Task: estimate the HISS result for an interstitial O2 molecule in 5:1:3 amorphous In-Ga-Zn oxide (ratio In:Ga:Zn) (remark: a learned potential made the glass; not checked against measurements, and a related check on crystals missed).
Answer: standard deviation over sites beside voids of the effective correlation energy U 0.40 eV